Simulation summary

DFT-LDA predicts that Zr6Ge2N (space group P-31m) has a DOS within ~0.2 eV of EF of 0.768 states/eV per atom. DFT (PBEsol) gives Sn2CdHgSe4 (space group P2/m) (lattice fixed to that of Sn2CdHgS4) a DOS within ~0.2 eV of EF of 0.329 states/eV per atom. MVS gives Au3Ge (space group P6_3/mmc) a DOS within ~0.2 eV of EF of 0.295 states/eV per atom. r2SCAN meta-GGA gives RhIn (space group C2/m) a DOS within ~0.2 eV of EF of 0.511 states/eV per atom and an average Fermi velocity of 5.421 10⁵ m/s. DFT (PBEsol) predicts that orthorhombic nickel germanide (uniaxial strain ∥ [001]: -1.5%, transverse dimensions constant) has a DOS within ~0.2 eV of EF of 0.262 states/eV per atom, an E_strained − E_unstrained of 2.058 meV/atom and an axial stress under uniaxial loading (tensile positive) of -3.225 GPa. DFT (PBEsol) gives Zr2PbC (space group P6_3/mmc) a DOS within ~0.2 eV of EF of 0.432 states/eV per atom. rev-vdW-DF2 predicts that Sn2SeTe (space group P2_1/m) (lattice fixed to that of Ge2SeTe) has a DOS within ~0.2 eV of EF of 0.189 states/eV per atom. DFT-LDA predicts that MoRu3Si2 (space group P4/mmm) has a DOS within ~0.2 eV of EF of 0.419 states/eV per atom. r2SCAN meta-GGA gives Nb2Mo5 (space group I4/mmm) (-1.6% uniaxial strain parallel to [110]) a DOS within ~0.2 eV of EF of 0.504 states/eV per atom, an E_strained − E_unstrained of 3.096 meV/atom and an axial stress under uniaxial loading (tensile positive) of -3.932 GPa. r2SCAN meta-GGA predicts that Y5ScIn2O2 (space group Amm2) has a DOS within ~0.2 eV of EF of 0.681 states/eV per atom. r²SCAN+SOC gives NaRuO3 (space group P2_1/m) a DOS within ~0.2 eV of EF of 0.295 states/eV per atom, a max. atomic spin moment ms of 0.623 Bohr magnetons and a largest single-atom μ_orb (magnitude) of 0.019 Bohr magnetons. vdW-DF-C09 gives Pd2CuAl (space group P4/mmm) (on the lattice of Pd2CuIn) a DOS within ~0.2 eV of EF of 0.214 states/eV per atom and an average Fermi velocity of 5.488 10⁵ m/s.